Calculated properties

[rev-vdW-DF2] bare hexagonal La2O3(0001), ordered monolayer of the sulfonic acid C6H6O3S (R-SO3H → RSO3* + H*, R = phenyl, H* on a surface anion), 2.99 molecules per nm², 2 per cell (remark: not checked against measurements; includes a rearrangement of the surface): monolayer formation energy per molecule from the uncoated substrate and the vapor (negative values favorable) = -2.76 eV, reaction energy per unit area relative to the uncoated surface and gas-phase molecules (negative = favorable) = -8.3 eV/nm²
[BEEF-vdW on rev-vdW-DF2 geometries] hydroxylated rutile SnO2(110), with 4.7 terminal OH and 4.7 bridging OH per nm², ordered monolayer of the aminosilane C14H16F17NSi (O-H* + R-SiMe2(NMe2) → O-SiMe2R* + HNMe2, R = 1H,1H,2H,2H-perfluorodecyl), 3.11 molecules per nm², 2 per cell (remark: not checked against measurements; sensitive to the slab's thickness): monolayer formation energy per molecule from the uncoated substrate and the vapor (negative values favorable) = -0.74 eV
[rev-vdW-DF2] pristine (110) face of RuAl, ordered monolayer of the thiol C11H24OS (R-SH → RS* + ½ H2, R = 11-hydroxyundecyl), 5.32 molecules per nm², 2 per cell (remark: not checked against measurements; r2SCAN+rVV10's magnetism here may be an artefact): monolayer formation energy per molecule from the uncoated substrate and the vapor (negative values favorable) = -3.04 eV, reaction energy per unit area relative to the uncoated surface and gas-phase molecules (negative = favorable) = -16.2 eV/nm², WF of the uncoated surface = 4.94 eV